Calculated properties

* thermal ALD of Mo on Mo(110) from MoHCp(CO)3, then H2, doses: 10 Pa for 2 s then 100 Pa for 10 s, with 5 s purges: a mean-field microkinetic model on optB88-vdW//rev-vdW-DF2 (worse than guessing on published processes) (remark: this model missed its lab check; the model has no sink for the precursor's carbon, so any that stays limits growth; no growth of Mo, with solid MoC favoured; that may be false, as this functional puts deposition too far uphill) net Mo atom uptake per ALD cycle at 200 °C 0.00 atoms/nm²
* thermal ALD of MoSi2 on Si-terminated tetragonal MoSi2(112) from Mo(N(CH3)2)4, then Si2H6, doses: 10 Pa for 2 s then 100 Pa for 10 s, with 5 s purges: a mean-field microkinetic model on rev-vdW-DF2 (worse than guessing on published processes) (remark: this model missed its lab check; growth from the precursor alone may be false; the model has no sink for the precursor's carbon, so any that stays limits growth; saturation is unsure, as dense layers rebuild the surface; unlimited, CVD-like growth from an endless supply of gas, with solid Si3N4 favoured) net Mo atom uptake per ALD cycle at 200 °C 2.4 atoms/nm², net Si atom uptake per ALD cycle at 200 °C 4.8 atoms/nm²